Calculated properties

Calculations on a Nb2Mn(0001) slab (P-3m1, No. 164) (film 11.4 angstroms in thickness) with PBE (remark: doubtful) yield a density of states N(E) averaged over approximately EF ± 0.2 eV of 1.036 states/eV per atom.
With PBE+D3(BJ), we obtain for a Be2Cd3S4Te(100) slab (I-4m2, No. 119) (film 3.9 angstroms in thickness) a conduction band minimum below the vacuum level of 3.06 eV.
With PBE, we obtain for a TaNbN2(100) slab (Imm2, No. 44) (film 5.9 angstroms in thickness) an electron work function of 3.74 eV.
Calculations on a B2 HfRu(110) slab (Pm-3m, No. 221) (film 6.8 angstroms in thickness) with PBE yield a density of states N(E) averaged over approximately EF ± 0.2 eV of 0.620 states/eV per atom.
With MACE-MPA-0 (machine-learned potential), we obtain for GePb2SiC3Sn (Pmm2, No. 25) an arithmetic mean of the Voigt and Reuss shear moduli of 34.12 GPa, a modulus of elasticity (Hill average) of 90.52 GPa, a highest phonon frequency at q = 0 for the cell used in the calculation of 577.9 cm^-1, an excess enthalpy over a mechanical mixture of Pmm2 GeSi3C3Sn and Pmm2 GePb3C3Sn of 28.72 meV/atom, a polycrystalline Poisson's ratio ν (Hill average) of 0.327 and a polycrystalline longitudinal sound velocity of 4.214 km/s.
Calculations on Cu2FeSnS4 (Fmm2) with PBEsol yield a largest atomic spin magnetic moment of 2.828 μB.
Calculations on Al3GaN4 (P-43m, No. 215) with PBEsol yield a volume per atom of 10.7 Å³/atom.
With PBE, we obtain for Ag9InSnSb (P4mm, No. 99) an a-axis length of 4.237 Å and a unit cell dimension c of 12.97 Å.
Calculations on MgCdPb2O4 (I4mm, No. 107) with r2SCAN+rVV10 yield an electron effective mass of 0.38 mₑ.
With PBE+D3(BJ), we obtain for a sheet of CdCl2 (R-3m) (2 layers) a cleavage energy Ecl of 0.20 J/m².
Calculations on PbHgTe2 (R3m, No. 160) with SCAN (remark: doubtful: it includes the strain energy of another functional's geometry) yield an E_form of -0.15 eV atom⁻¹.
With vdW-DF-C09, we obtain for a FeTi2S4(001) slab (C2/m, No. 12) (film 15.2 angstroms in thickness) an electron work function of 4.98 eV.
Calculations on MoN (P6_3/mmc, No. 194) with PBE yield a density of states N(E) averaged over approximately EF ± 0.2 eV of 0.370 states/eV per atom.
With LDA, we obtain for a neutral P self-interstitial in In3P2As (P-3m1, No. 164) (24-atom simulation cell, with respect to the elemental phases) (remark: doubtful: it includes the strain energy of another functional's geometry) a formation enthalpy of 0.97 eV.
Calculations on the (10-10) surface of NiAs-type PtSb (P63/mmc) (14.6 Å film) with WC yield a density of states N(E) averaged over approximately EF ± 0.2 eV of 0.560 states/eV per atom.
With SCAN, we obtain for Si5C3SnGe (Cm) a density of states N(E) averaged over approximately EF ± 0.4 eV of 0.133 states/eV per atom.
Calculations on a sheet of WMoSTe3 (Pmc21) (2 layers) with LDA yield a theoretical E_gap of 0.62 eV.
Calculations on a sheet of W2S3Se (C2/m) (1 layer) with PBE0@PBE yield a theoretical minimum direct band gap of 3.067 eV.
Calculations on a RhPb2(101) slab (I4/mcm, No. 140) (film 8.8 angstroms in thickness) with PBEsol yield an average nearest-neighbor distance of 2.767 Å, a film thickness (nucleus to nucleus) of 7.204 Å and a minimum interatomic distance of 2.687 Å.
Calculations on a neutral Nb self-interstitial in YScNb2O8 (P2, No. 3) (24-atom simulation cell, with respect to the elemental phases) with SCAN (remark: doubtful: it includes the strain energy of another functional's geometry) yield a formation enthalpy of 3.70 eV.
With PBEsol, we obtain for an In4GaP4As(010) slab (Cm, No. 8) (film 4.1 angstroms in thickness) a specific surface energy of 0.55 J/m².
With PBE, we obtain for a neutral Si vacancy in Ta2Si (Fm-3m) (24-atom cell) a mean radial displacement of the defect's first coordination shell (positive outward) of -0.183 Å and a maximum host-atom displacement Δr_max of 0.473 Å.
Calculations on cubic K2SiF6 (Fm-3m, No. 225) with PET-MAD-S 1.6 (machine-learned potential) yield an E_form of -3.44 eV atom⁻¹. In experiments on it, the formation enthalpy is -2956 kJ/mol (298 K).
With PBEsol, we obtain for an In2SeS(100) slab (Pmn2_1, No. 31) (film 4.0 angstroms in thickness) a conduction band minimum below the vacuum level of 4.25 eV.